Simulation summary

At the ωB97M-V/SMD//B3LYP-D4 with no outer waters level, the water-solvated [Ir(NH3)2(H2O)4]⁴⁺ cation (octahedral coordination, spin doublet) shows an intrinsic atomic orbital charge on Ir of 1.74 e, a mean intrinsic atomic orbital charge per ammonia ligand of 0.46 e, a mean intrinsic atomic orbital charge per water ligand of 0.34 e, an intrinsic atomic orbital charge on the most positive H of 0.489 e and a spin population on Ir of 0.84.